Relaxed structures from a DFT study of the Ga vacancy at the Ga core of the 90° Shockley partial in GaSb (F-43m)

They can include metastable forms and reference structures, such as a clean host or a free molecule. Learned potentials proposed many of the starting structures, and made any amorphous part.

The defect in the dipole's cell (Ga287Sb288, charge -3), relaxed in r2SCAN:
575
Lattice="21.2393 -21.3152 0.0118 23.7565 21.3152 -0.032 0 0 17.3492" pbc="T T T"
Sb 22.137 -18.208 0.031
Ga 24.614 -17.309 0.035
Sb 16.968 -14.656 0.021
Sb 24.495 -14.651 0.022
Ga 19.477 -13.761 0.025
Ga 26.961 -13.714 0.018
Sb 11.88 -11.106 0.029
Sb 19.443 -11.096 0.017
Sb 26.92 -11.072 0.006
Ga 14.404 -10.199 0.004
Ga 21.953 -10.209 0.014
Sb 29.421 -7.552 -0.004
Sb 21.985 -7.548 0.009
Ga 31.915 -6.701 0.014
Ga 9.366 -6.553 0.035
Ga 16.978 -6.65 0.003
Ga 24.493 -6.649 0.007
Sb 31.953 -4.061 0.005
Sb 17.082 -3.989 0
Sb 24.609 -3.989 0.006
Sb 9.332 -3.865 0.042
Ga 4.185 -3.097 0.039
Ga 19.631 -3.116 0
Ga 27.124 -3.089 0.005
Sb 19.95 -0.466 0.006
Sb 41.359 -0.468 -0.008
Ga 22.484 0.447 0.008
Sb 38.334 3.035 0.007
Sb 15.293 3.148 -0.008
Sb 22.818 3.097 -0.004
Sb 8.312 3.16 0.021
Ga 33.064 3.918 0.029
Ga 17.83 3.956 -0.012
Ga 25.353 4.006 0.003
Ga 40.83 3.994 0.003
Ga 10.749 4.11 0.024
Sb 17.992 6.616 -0.006
Sb 33.086 6.608 0.002
Sb 25.488 6.669 0
Ga 20.485 7.525 -0.009
Ga 35.625 7.511 -0.001
Ga 28.018 7.555 0.007
Sb 13.122 10.204 -0.011
Sb 20.549 10.184 -0.005
Sb 28.074 10.227 0.003
Ga 15.619 11.025 -0.001
Ga 23.04 11.096 -0.007
Ga 30.597 11.128 0.014
Sb 15.605 13.649 0.014
Sb 23.027 13.756 -0.009
Sb 30.605 13.81 0.006
Ga 18.055 14.598 -0.02
Ga 25.523 14.657 -0.005
Sb 25.439 17.317 -0.007
Ga 20.413 18.189 -0.012
Ga 34.454 -3.281 0.12
Sb 3.845 -0.439 0.133
Ga 1.289 0.452 0.053
Ga 9.035 0.555 0.185
Sb 34.906 -0.69 0.47
Ga 13.171 -6.557 2.123
Sb 13.195 -3.88 2.095
Ga 15.779 -3.056 2.129
Sb 37.505 -0.64 2.054
Sb 16.05 -0.402 2.105
Ga 18.632 0.433 2.108
Ga 26.301 0.451 2.147
Sb 11.757 2.919 2.134
Sb 19.055 3.074 2.147
Ga 21.571 3.982 2.15
Ga 9.421 7.618 2.117
Sb 18.389 -18.204 2.191
Ga 20.878 -17.301 2.196
Sb 20.756 -14.646 2.188
Sb 28.198 -14.608 2.17
Ga 15.648 -13.812 2.19
Ga 23.249 -13.756 2.187
Sb 15.649 -11.121 2.181
Sb 23.207 -11.099 2.179
Sb 30.619 -11.073 2.153
Ga 33.115 -10.255 2.167
Ga 10.618 -10.17 2.201
Ga 18.171 -10.215 2.187
Ga 25.696 -10.191 2.18
Sb 33.104 -7.631 2.178
Sb 10.639 -7.473 2.201
Sb 18.21 -7.541 2.187
Sb 25.724 -7.539 2.174
Ga 35.606 -6.87 2.209
Ga 20.739 -6.659 2.179
Ga 28.219 -6.645 2.168
Sb 20.857 -3.996 2.18
Sb 28.321 -3.992 2.174
Sb 5.513 -3.942 2.21
Ga 37.986 -3.245 2.161
Ga 23.388 -3.093 2.174
Ga 30.829 -3.131 2.19
Sb 31.081 -0.476 2.197
Sb 23.72 -0.444 2.165
Ga 42.555 0.461 2.152
Sb 34.264 3.008 2.229
Sb 4.62 3.102 2.19
Sb 26.617 3.103 2.156
Ga 36.923 3.831 2.168
Ga 29.198 3.952 2.175
Ga 7.051 4.066 2.166
Ga 14.092 4.057 2.171
Sb 36.878 6.548 2.163
Sb 21.725 6.643 2.156
Sb 29.284 6.633 2.165
Sb 14.304 6.689 2.165
Ga 16.792 7.523 2.166
Ga 31.832 7.498 2.195
Ga 24.232 7.555 2.162
Sb 16.837 10.164 2.176
Sb 24.296 10.218 2.162
Sb 31.863 10.196 2.178
Ga 19.31 11.077 2.161
Ga 26.807 11.122 2.166
Sb 19.288 13.729 2.159
Sb 26.806 13.789 2.164
Ga 21.764 14.632 2.158
Ga 29.321 14.704 2.175
Sb 21.668 17.285 2.151
Ga 24.138 18.191 2.154
Sb 23.822 20.853 2.165
Sb 35.585 -4.271 2.266
Ga 8.035 -2.982 2.251
Ga 5.211 0.472 2.254
Sb 7.853 -0.305 2.436
Ga 33.542 0.43 2.398
Sb 12.419 -0.304 3.736
Ga 38.762 0.397 4.222
Ga 10.682 4.17 4.182
Sb 19.448 -11.108 4.346
Sb 26.923 -11.091 4.346
Ga 14.391 -10.176 4.342
Ga 21.956 -10.215 4.346
Ga 29.403 -10.194 4.329
Sb 21.995 -7.555 4.339
Sb 29.416 -7.556 4.338
Sb 14.408 -7.486 4.321
Ga 31.908 -6.709 4.343
Ga 16.945 -6.605 4.346
Ga 24.498 -6.645 4.341
Sb 39.222 -4.056 4.35
Sb 24.622 -3.991 4.333
Sb 17.017 -3.929 4.341
Ga 19.583 -3.09 4.332
Ga 27.132 -3.086 4.348
Ga 12.068 -2.869 4.321
Sb 34.928 -0.687 4.31
Sb 41.332 -0.461 4.29
Sb 19.829 -0.434 4.328
Sb 27.462 -0.443 4.346
Ga 22.414 0.446 4.31
Ga 1.304 0.457 4.335
Sb 38.31 3.046 4.326
Sb 15.37 3.072 4.272
Sb 22.811 3.094 4.311
Ga 17.854 3.961 4.322
Ga 25.353 3.993 4.319
Ga 40.819 3.981 4.318
Sb 18.005 6.619 4.329
Sb 25.488 6.661 4.322
Sb 10.631 6.782 4.29
Ga 20.493 7.524 4.326
Ga 35.62 7.49 4.34
Ga 13.113 7.608 4.324
Ga 28.019 7.552 4.325
Sb 13.119 10.232 4.334
Sb 20.549 10.18 4.325
Sb 28.077 10.227 4.328
Ga 23.038 11.091 4.33
Ga 30.603 11.136 4.339
Sb 23.019 13.749 4.328
Sb 30.622 13.824 4.338
Ga 18.057 14.615 4.334
Ga 25.511 14.647 4.328
Sb 25.413 17.304 4.325
Ga 20.426 18.201 4.316
Sb 22.141 -18.206 4.362
Ga 24.617 -17.304 4.369
Sb 16.968 -14.67 4.352
Sb 24.495 -14.649 4.356
Ga 19.477 -13.771 4.354
Ga 26.971 -13.742 4.351
Sb 11.878 -11.122 4.362
Ga 9.387 -6.502 4.376
Sb 31.931 -4.078 4.377
Sb 9.432 -3.8 4.393
Ga 34.405 -3.25 4.4
Ga 4.146 -3.107 4.359
Sb 3.832 -0.442 4.351
Ga 14.892 0.412 4.355
Sb 30.423 3.047 4.368
Sb 8.219 3.258 4.372
Ga 33.035 3.875 4.426
Sb 33.082 6.578 4.388
Ga 15.62 11.041 4.352
Sb 15.608 13.665 4.378
Ga 30.019 0.388 4.478
Ga 8.832 0.696 4.781
Ga 11.112 0.636 5.78
Sb 11.774 3.172 6.369
Sb 18.366 -18.216 6.523
Ga 20.861 -17.315 6.53
Sb 20.748 -14.656 6.525
Sb 28.183 -14.596 6.543
Ga 15.686 -13.777 6.518
Ga 23.243 -13.763 6.525
Sb 15.668 -11.102 6.503
Sb 23.201 -11.104 6.517
Sb 30.626 -11.064 6.5
Ga 10.616 -10.183 6.53
Ga 18.187 -10.209 6.509
Ga 25.69 -10.191 6.51
Ga 33.118 -10.221 6.509
Sb 33.116 -7.593 6.517
Sb 10.632 -7.489 6.536
Sb 18.223 -7.543 6.493
Sb 25.722 -7.539 6.51
Ga 20.746 -6.659 6.498
Ga 13.168 -6.575 6.516
Ga 28.216 -6.638 6.505
Sb 5.437 -4.006 6.527
Sb 20.861 -3.999 6.481
Sb 28.324 -3.994 6.515
Sb 13.211 -3.895 6.507
Ga 7.931 -3.059 6.523
Ga 23.386 -3.097 6.49
Ga 37.991 -3.135 6.509
Ga 15.785 -3.016 6.548
Ga 30.79 -3.02 6.517
Sb 31.465 -0.481 6.513
Sb 37.717 -0.482 6.469
Sb 23.672 -0.444 6.464
Ga 18.595 0.436 6.54
Ga 42.567 0.449 6.46
Ga 26.197 0.465 6.471
Sb 4.594 3.115 6.538
Sb 19.083 3.076 6.486
Sb 26.587 3.111 6.494
Ga 36.995 3.926 6.518
Ga 14.26 4.007 6.455
Ga 21.595 3.976 6.485
Ga 29.153 3.996 6.504
Ga 7.034 4.081 6.547
Sb 21.734 6.64 6.492
Sb 36.931 6.61 6.507
Sb 14.312 6.659 6.475
Sb 29.26 6.662 6.504
Ga 16.798 7.523 6.498
Ga 24.24 7.539 6.493
Ga 31.805 7.526 6.528
Ga 9.414 7.619 6.468
Sb 16.84 10.165 6.517
Sb 24.291 10.201 6.496
Sb 31.851 10.21 6.514
Ga 19.32 11.065 6.495
Ga 26.798 11.092 6.498
Sb 19.302 13.712 6.489
Sb 26.777 13.754 6.498
Ga 21.77 14.643 6.497
Ga 29.282 14.649 6.499
Sb 21.675 17.3 6.49
Ga 24.149 18.205 6.498
Sb 23.874 20.872 6.495
Ga 35.606 -6.768 6.551
Sb 35.586 -4.144 6.579
Ga 4.873 0.451 6.593
Sb 34.463 2.99 6.58
Sb 7.341 -0.443 6.653
Sb 15.989 -0.349 6.657
Ga 35.092 0.362 6.724
Sb 11.056 -0.422 8.252
Ga 29.961 0.389 8.48
Sb 39.225 -4.095 8.65
Sb 17.1 -3.999 8.649
Ga 11.724 -3.015 8.572
Sb 19.975 -0.467 8.623
Sb 27.402 -0.438 8.637
Ga 38.949 0.422 8.59
Ga 22.488 0.451 8.637
Ga 10.68 4.1 8.569
Sb 10.635 6.73 8.623
Ga 13.121 7.571 8.639
Sb 13.12 10.2 8.648
Sb 22.122 -18.211 8.708
Ga 24.593 -17.308 8.709
Sb 16.973 -14.657 8.692
Sb 24.488 -14.65 8.699
Ga 19.482 -13.764 8.695
Ga 26.95 -13.707 8.696
Sb 11.873 -11.122 8.701
Sb 19.445 -11.101 8.683
Sb 26.918 -11.064 8.685
Ga 14.4 -10.223 8.678
Ga 21.952 -10.211 8.683
Ga 29.404 -10.174 8.664
Sb 21.982 -7.551 8.674
Sb 14.447 -7.547 8.651
Sb 29.425 -7.535 8.674
Ga 16.98 -6.66 8.669
Ga 31.92 -6.68 8.684
Ga 9.307 -6.626 8.704
Ga 24.485 -6.648 8.673
Sb 9.222 -3.961 8.711
Sb 24.594 -3.991 8.668
Sb 31.951 -4.039 8.676
Ga 4.163 -3.106 8.713
Ga 19.645 -3.116 8.661
Ga 27.098 -3.083 8.659
Sb 41.443 -0.467 8.667
Ga 1.276 0.449 8.749
Sb 30.4 3.044 8.655
Sb 38.345 3.043 8.679
Sb 8.265 3.109 8.68
Sb 22.824 3.099 8.659
Sb 15.493 3.238 8.656
Ga 33.019 3.855 8.696
Ga 17.971 4.05 8.658
Ga 25.354 4.001 8.665
Ga 40.841 3.999 8.673
Sb 33.074 6.565 8.682
Sb 18.053 6.683 8.666
Sb 25.483 6.662 8.669
Ga 28.008 7.544 8.678
Ga 35.606 7.492 8.666
Ga 20.536 7.564 8.664
Sb 20.569 10.212 8.669
Sb 28.055 10.209 8.676
Ga 15.608 11.056 8.682
Ga 23.057 11.107 8.666
Ga 30.576 11.091 8.686
Sb 15.59 13.691 8.712
Sb 23.029 13.762 8.666
Sb 30.558 13.762 8.677
Ga 18.063 14.583 8.656
Ga 25.521 14.655 8.67
Sb 25.425 17.311 8.67
Ga 20.424 18.181 8.666
Ga 34.457 -3.281 8.804
Sb 3.807 -0.449 8.818
Ga 8.592 0.424 8.798
Ga 14.918 0.674 8.949
Sb 34.927 -0.696 9.242
Ga 12.657 0.673 10.006
Sb 37.569 -0.641 10.58
Sb 13.234 -3.88 10.691
Sb 11.865 3.161 10.71
Sb 28.188 -14.62 10.844
Sb 30.62 -11.077 10.822
Ga 33.123 -10.269 10.827
Sb 18.215 -7.558 10.849
Sb 33.114 -7.646 10.831
Sb 25.711 -7.538 10.844
Ga 20.739 -6.669 10.847
Ga 13.18 -6.567 10.776
Ga 28.204 -6.645 10.838
Sb 20.86 -4.006 10.843
Sb 28.292 -3.993 10.832
Ga 38.004 -3.246 10.824
Ga 15.858 -3.06 10.796
Ga 23.38 -3.096 10.837
Ga 30.793 -3.127 10.849
Sb 30.996 -0.466 10.766
Sb 16.406 -0.441 10.827
Sb 23.661 -0.442 10.833
Ga 18.89 0.437 10.832
Ga 26.194 0.468 10.804
Sb 19.126 3.094 10.828
Sb 26.595 3.11 10.838
Ga 36.915 3.832 10.833
Ga 21.62 3.996 10.836
Ga 29.176 3.969 10.837
Ga 7.034 4.051 10.817
Ga 14.275 4.149 10.795
Sb 36.87 6.546 10.831
Sb 29.273 6.643 10.845
Sb 21.748 6.654 10.835
Sb 14.34 6.761 10.833
Ga 9.408 7.613 10.781
Ga 16.836 7.56 10.835
Ga 24.248 7.559 10.839
Sb 16.853 10.192 10.846
Sb 24.3 10.22 10.84
Ga 19.33 11.09 10.84
Ga 26.806 11.117 10.843
Sb 19.3 13.736 10.839
Sb 26.795 13.78 10.844
Ga 21.776 14.637 10.839
Sb 21.678 17.289 10.834
Ga 24.148 18.195 10.843
Sb 18.394 -18.203 10.869
Ga 20.883 -17.303 10.88
Sb 20.754 -14.648 10.866
Ga 15.648 -13.823 10.861
Ga 23.246 -13.758 10.866
Sb 15.65 -11.135 10.853
Sb 23.201 -11.101 10.853
Ga 10.619 -10.175 10.871
Ga 18.173 -10.23 10.855
Ga 25.687 -10.19 10.854
Sb 10.639 -7.477 10.864
Ga 35.596 -6.812 10.924
Sb 5.476 -3.967 10.889
Ga 7.985 -3.022 10.927
Ga 42.574 0.466 10.855
Sb 34.255 2.982 10.921
Sb 4.599 3.098 10.865
Ga 31.827 7.49 10.864
Sb 31.862 10.19 10.851
Ga 29.305 14.683 10.851
Sb 23.845 20.857 10.887
Sb 35.567 -4.188 10.995
Ga 5.118 0.457 10.969
Sb 7.703 -0.36 11.147
Ga 33.482 0.411 11.164
Sb 12.702 -0.385 12.5
Ga 12.109 -2.976 12.915
Sb 41.259 -0.468 12.935
Ga 29.856 0.43 12.948
Ga 38.677 0.432 12.862
Sb 15.41 3.1 12.942
Ga 10.651 4.128 12.901
Sb 10.642 6.755 12.932
Sb 16.966 -14.668 13.028
Sb 24.489 -14.66 13.036
Ga 19.477 -13.773 13.03
Ga 26.963 -13.76 13.027
Sb 11.878 -11.118 13.035
Sb 19.445 -11.111 13.023
Sb 26.906 -11.113 13.017
Ga 14.394 -10.18 13.009
Ga 21.952 -10.219 13.021
Ga 29.387 -10.235 13.002
Sb 21.985 -7.559 13.014
Sb 29.376 -7.604 13.003
Sb 14.417 -7.489 12.98
Ga 31.879 -6.834 13.001
Ga 24.486 -6.65 13.012
Ga 16.963 -6.636 13.014
Ga 9.405 -6.497 13.043
Sb 31.868 -4.22 12.992
Sb 39.219 -4.061 13.021
Sb 17.061 -3.969 13.003
Sb 24.596 -3.995 13.006
Ga 19.622 -3.105 13.01
Ga 27.1 -3.094 13.001
Sb 27.348 -0.44 12.997
Ga 15.178 0.421 12.972
Ga 22.49 0.451 13.037
Sb 22.825 3.103 13.013
Sb 30.407 3.058 13.033
Sb 38.313 3.078 12.989
Sb 8.208 3.208 13.017
Ga 17.896 3.974 12.988
Ga 25.357 4.01 13.007
Ga 40.837 3.986 12.993
Sb 18.025 6.627 13
Sb 25.494 6.674 13.008
Ga 20.511 7.531 13.003
Ga 35.618 7.494 13.011
Ga 13.116 7.613 12.998
Ga 28.022 7.567 13.007
Sb 13.113 10.233 13.007
Sb 20.559 10.186 13.005
Sb 28.083 10.24 13.009
Ga 15.62 11.029 13.024
Ga 23.047 11.096 13.01
Ga 30.611 11.147 13.01
Sb 23.027 13.754 13.009
Sb 30.634 13.837 13.01
Ga 18.057 14.607 13.012
Ga 25.52 14.651 13.013
Sb 25.423 17.309 13.013
Ga 20.42 18.196 12.992
Sb 22.145 -18.21 13.051
Ga 24.623 -17.314 13.056
Sb 9.441 -3.787 13.052
Ga 4.158 -3.104 13.057
Sb 19.957 -0.456 13.063
Sb 3.864 -0.439 13.122
Ga 1.324 0.456 13.072
Ga 33.039 3.881 13.105
Sb 33.077 6.583 13.065
Sb 15.61 13.653 13.053
Ga 34.291 -3.296 13.156
Ga 8.894 0.654 13.394
Sb 33.78 -0.699 13.62
Ga 11.194 0.648 14.378
Sb 31.172 -0.657 14.964
Ga 30.744 -3.257 15.149
Sb 37.693 -0.494 15.101
Ga 42.489 0.445 15.136
Sb 11.761 3.193 15.071
Ga 14.238 4.029 15.102
Sb 14.309 6.675 15.149
Ga 9.435 7.587 15.136
Sb 18.361 -18.214 15.203
Ga 20.862 -17.318 15.211
Sb 20.74 -14.659 15.205
Sb 28.198 -14.604 15.21
Ga 15.698 -13.758 15.195
Ga 23.237 -13.771 15.204
Sb 15.672 -11.086 15.18
Sb 23.19 -11.113 15.194
Sb 30.63 -11.091 15.167
Ga 10.625 -10.17 15.206
Ga 18.192 -10.206 15.189
Ga 25.679 -10.212 15.184
Ga 33.119 -10.242 15.194
Sb 25.697 -7.561 15.182
Sb 33.108 -7.618 15.197
Sb 10.649 -7.47 15.209
Sb 18.226 -7.543 15.18
Ga 35.601 -6.806 15.221
Ga 20.75 -6.662 15.182
Ga 28.19 -6.69 15.177
Ga 13.186 -6.567 15.17
Sb 5.49 -3.974 15.209
Sb 20.867 -4.004 15.178
Sb 28.248 -4.047 15.176
Sb 13.243 -3.881 15.166
Ga 37.959 -3.158 15.169
Ga 15.826 -3.066 15.189
Ga 23.393 -3.099 15.182
Ga 7.998 -3.019 15.223
Sb 23.705 -0.448 15.198
Ga 18.679 0.438 15.226
Ga 26.221 0.476 15.19
Sb 4.632 3.113 15.219
Sb 19.066 3.081 15.178
Sb 26.589 3.121 15.182
Ga 21.586 3.983 15.179
Ga 29.151 4.001 15.175
Ga 37.03 3.969 15.199
Ga 7.074 4.076 15.217
Sb 21.732 6.644 15.177
Sb 36.944 6.642 15.178
Sb 29.267 6.669 15.182
Ga 16.802 7.511 15.166
Ga 24.24 7.549 15.178
Ga 31.807 7.548 15.201
Sb 16.846 10.148 15.183
Sb 24.299 10.211 15.177
Sb 31.858 10.231 15.187
Ga 19.319 11.066 15.172
Ga 26.809 11.109 15.179
Sb 19.302 13.716 15.17
Sb 26.801 13.773 15.178
Ga 21.769 14.646 15.172
Ga 29.313 14.677 15.18
Sb 21.673 17.304 15.169
Ga 24.148 18.208 15.178
Sb 23.82 20.869 15.178
Sb 35.567 -4.181 15.264
Sb 16.091 -0.411 15.279
Ga 5.041 0.464 15.327
Sb 34.504 3.05 15.263
Sb 7.583 -0.386 15.445
Ga 35.233 0.467 15.469
Sb 11.761 -0.217 16.908
Ga 29.408 -10.193 17.334
Sb 14.441 -7.521 17.333
Sb 39.209 -4.074 17.325
Ga 11.872 -2.893 17.279
Sb 27.527 -0.447 17.287
Ga 30.124 0.444 17.276
Ga 38.825 0.379 17.327
Ga 14.608 0.544 17.337
Sb 30.457 3.092 17.313
Sb 10.653 6.735 17.305
Ga 13.127 7.578 17.332
